Formula	Case	Method	Au–O(carboxyl) Wiberg bond index	WBI of the Au–O(hydroxide) bond
[Au(C$_{3}$H$_{2}$O$_{4}$)(OH)]²⁻ anion in water	linear, singlet, ligand bound by 1 carboxyl O; ligand, in any protonation state: malonate	ωB97M-V/SMD//B3LYP-D4 with no outer waters	0.33	0.44